DFT results

At the MS2 level, ZrCoSi2 (R-3m) shows a ΔHf of -0.62 eV per atom. According to HSE06, Ag₃PS₄ (Pmn2₁) has a ΔHf of -0.29 eV per atom. At the optB86b-vdW level, WRh (Pmma) shows an atomic volume of 14.6 Å3/atom. At the LDA level, GaAlS₂Se (Cm) (under biaxial strain of -0.5% in the (100) plane) (remark: without LO-TO splitting) shows a highest optical phonon frequency at Γ of 497 cm⁻¹. According to DD-r2SCANH, AgInTe₂ (I-42m) has a calculated Eg of 1.96 eV. Experimentally, AgInTe2 (chalcopyrite, I-42d) has a band gap of 0.96 eV. According to MACE-MPA-0+D3(BJ) (machine-learned potential), PbZnBr₂I₂ (C2/m) has an atomic volume of 33.0 Å3/atom. At the r2SCAN level, B₄PAs₂Sb (R3m) (biaxially strained by +1% in the (11-20) plane, cell otherwise fixed) (remark: without LO-TO splitting) shows a highest optical phonon frequency at Γ of 760 cm⁻¹. According to r2SCAN, BaSrCa₂O₄ (P4/mmm) has a density of 4.543 g/cm3, a mean nearest-neighbour distance of 2.562 Å, a cell length a of 5.132 Å, a cell parameter along the c axis of 5.123 Å, a mean nearest-neighbour (NN) distance of strontium for a coordination number of 6 of 2.564 Å and a mean nearest-neighbour (NN) distance of calcium for a coordination number of 6 of 2.564 Å. According to mTASK, MgCd₂ZnSTe₃ (Amm2) has a conduction-band effective mass of 0.20 m₀. At the r2SCAN level, AgInAt4 (I-4) (-1.6% biaxial strain in the (001) plane) shows a softest optical mode frequency at q = 0 (negative if unstable) of 21.24 cm⁻¹, an average ε∞ of 5.075 and a polarization-averaged long-wavelength refractive index of 2.253. At the HSE06+D3(BJ) level, ZrTi3Te8 (R-3m) (-1.5% uniaxial strain along [1-100]) shows a calculated Eg of 0.00 eV. According to HSE06, Ca₂Li₂HfSe₅ (C2/m) has a density of 4.877 g/cm3, a mean nearest-neighbour distance of 2.640 Å, a cell length a of 13.53 Å, a unit-cell edge length b of 3.929 Å, a cell parameter along the c axis of 10.13 Å and an interaxial angle β in the conventional cell of 122.5 degrees. At the HSE06 level, ZrCu₂ (Cmcm) shows a softest optical mode frequency at q = 0 (negative if unstable) of 66.85 cm⁻¹. According to PET-OMAD-S (machine-learned potential), CaSn₂S₃ (I4/mmm) (remark: without LO-TO splitting) has a highest optical phonon frequency at Γ of 224 cm⁻¹. According to r2SCAN, VRhPtZn (I-4m2) has a density of 12.45 g/cm3, a mean nearest-neighbour distance of 2.657 Å and a mean nearest-neighbour (NN) distance of vanadium for a coordination number of 12 of 2.698 Å. According to HSE06, GaSc₃AlN₅ (P1) has a ΔHf of -1.39 eV per atom. At the r2SCAN+D3(BJ) level, HfPtSe2Te2 (Pm) shows a ⟨d⟩ from the Pt site to its 6 NNs of 2.647 Å. According to PBEsol, Ba₂ZrTiSe₆ (Fm-3m) has a polycrystalline P-wave velocity of 4.361 km/s, a transverse sound velocity vt of the polycrystalline aggregate of 2.315 km/s and a Debye characteristic temperature from elastic data of 258.9 K. According to r2SCAN, CsAcTeSe (R3m) (uniaxially strained by -1% along [11-20]) has a calculated direct band gap of 2.609 eV. At the r2SCAN level, Ta₄N₃ (I4/mmm) (uniaxially strained by +0.8% along [001]) shows a cell length a of 4.374 Å, a cell parameter along the c axis of 8.646 Å, a density of 15.38 g/cm3, a mean nearest-neighbour distance of 2.174 Å, a minimum first-shell distance around Ta of 2.161 Å and a longest Ta–X distance (X = first-shell neighbor) of 2.320 Å. According to HSE06, AgIn₃As₂S₂ (P-4m2) (at 1.5 gigapascals) has a calculated direct band gap of 0.740 eV. At the SG4 level, MgCd₂HgTe₄ (P-42m) (at 2 gigapascals) shows a softest optical mode frequency at q = 0 (negative if unstable) of 11.99 cm⁻¹. According to r2SCAN, Rb₂TaNbO₆ (Imm2) (constrained to the K₂TaNbO₆ lattice) (remark: without LO-TO splitting) has a highest optical phonon frequency at Γ of 910 cm⁻¹. At the PBEsol level, InAl₃P₂Sb₂ (C2) shows a hole effective mass mh* harmonically averaged over directions of 0.235 m₀, a G_Hill of 33.31 GPa, a Hill Young's modulus EH of 85.28 GPa, a Poisson's ratio (Hill) of 0.280 and an empirical-model Hv of 5.030 GPa.